Cu1 In1 S4 Si1 (I-4), (001) in-plane biaxial strain of -1% by r²SCAN+D4 => volume 21.3 Å³ per atom
Mo3 N4 W1 (P-3m1) by r²SCAN => volume 10.0 Å³ per atom
Sr2Fe3O5 (Cmmm) by PET-OMat-S (machine-learned potential) (remark: without LO-TO splitting) => top optical phonon 581 cm⁻¹
Br6 La1 Rb1 Sn1 (P312), (11-20) in-plane biaxial strain of +2% by GGA-PBEsol (remark: without LO-TO splitting) => top optical phonon 166 cm⁻¹
Al1 Bi1 Te1 Zn1 (R3m) by PET-OMat-S (machine-learned potential) (remark: without LO-TO splitting) => top optical phonon 295 cm⁻¹
Cd1 Ga2 O4 (Fd-3m), constrained to the CdIn2O4 lattice by GGA-PBEsol (remark: without LO-TO splitting) => top optical phonon 532 cm⁻¹
SrNiP (P-6m2) by MACE-MPA-0 (machine-learned potential) (remark: without LO-TO splitting) => top optical phonon 277 cm⁻¹
Ca3 Mg1 Te4 (P-43m) by r²SCAN => density 3.265 g/cm³, mean distance to the nearest neighbour 2.916 Å, lattice constant a 6.932 Å, mean distance from Mg to its 4 nearest neighbours 2.827 Å, mean distance from Ca to its 4 nearest neighbours 3.064 Å
Ag1 F6 Ga1 Sn1 (P3) by LDA => mean electron mass 0.71 electron masses
As4 Cd1 Ge2 Mg1 (I-4), +2% axial strain along [100] at fixed cross-section by PET-OMat-S (machine-learned potential) => energy relative to the unstrained cell 2.522 meV/atom, uniaxial stress, positive in tension 1.524 GPa
Co1 In2 Y1 (Cmcm) by PET-OMat-S (machine-learned potential) => energy of formation -0.31 eV per atom
Al3 In5 P8 (Cm), constrained to the In5Al3As8 lattice by HSE06 => lowest optical phonon at the zone centre (negative if imaginary) 54.41 cm⁻¹